Computed values

crystal, space group, system, functional, remark, surface energy σ [J/m^2]
6H-BaRuO3, P63/mmc, (11-22) surface, DFT-r2SCAN, -, 1.20
orthorhombic Ge3In3Li2, "Imm2, No. 44", (110) surface plane, DFT-r2SCAN, -, 0.74
ZnCoS2, Pmc21, (100) surface, DFT-r2SCAN, -, 0.67
monoclinic GeNiO3, "C2/m, No. 12", (100) surface plane, r²SCAN+U, -, 0.43
trigonal GeSbTe, "P3m1, No. 156", (01-12) surface plane, r²SCAN+rVV10, -, 0.42
orthorhombic CdCs2GeTe4, "Pca21, No. 29", (201) surface plane, r²SCAN+rVV10, perhaps lowered by a distortion, 0.34
monoclinic GaI3InTl, "P21/m, No. 11", (10-2) surface plane, r²SCAN+rVV10, -, 0.26
orthorhombic As2Ba2Zn, "Ibam, No. 72", (210) surface plane, DFT-r2SCAN, -, 0.51
hexagonal MnS, "P63/mmc, No. 194", (20-21) surface plane, DFT-r2SCAN, -, 0.72
tetragonal Co4Ga2Mn7VZn2, "P-42m, No. 111", (111) surface plane, DFT-r2SCAN, -, 2.12
hexagonal Cu4Hf3Si2, "P-62m, No. 189", (21-30) surface plane, DFT-r2SCAN, -, 2.25
tetragonal As2BeSi3, "I-4m2, No. 119", (116) surface plane, DFT-r2SCAN, -, 1.22
Ta3Re, P4/mmm, (103) surface, DFT-r2SCAN, -, 3.14
tetragonal GaN4PZn2, "I-4, No. 82", (110) surface plane, DFT-r2SCAN, may be polar, 2.28
trigonal ordered Zr0.25Ti0.75Ta4N6, "P312, No. 149", (2-1-11) surface plane, DFT-r2SCAN, -, 2.51
cubic Fe2Pd, "Fd-3m, No. 227", (100) surface plane, DFT-r2SCAN, -, 2.02
tetragonal Ag2BeSiTe4, "I-4, No. 82", (102) surface plane, DFT-r2SCAN, -, 0.37
orthorhombic CaMnSb3, "Pbcm, No. 57", (100) surface plane, DFT-r2SCAN, perhaps lowered by a distortion, 0.58
hexagonal Cu3SbSn2, "P63/mmc, No. 194", (10-13) surface plane, r²SCAN+rVV10, -, 0.98
monoclinic Cu2Fe2O13Sr2Y4, "C2/c, No. 15", (100) surface plane, r²SCAN+U, may be polar, 1.13
Lu3CuO6, P-1, (012) surface, r²SCAN+U, -, 1.25
cubic AsCsRbTe3Tl, "P213, No. 198", (100) surface plane, r²SCAN+rVV10, -, 0.26
tetragonal HfNiTa, "P4/mbm, No. 127", "(210) surface plane, without spin polarization", DFT-r2SCAN, -, 2.49
monoclinic ordered Cd0.375Zn0.625Br2, "C2, No. 5", (101) surface plane, r²SCAN+rVV10, perhaps lowered by a distortion, 0.30